Computed values

IrZn2Ge (0001) (P63/mmc), 8.2 Å thin film by HISS → calculated energy band gap 0.0 eV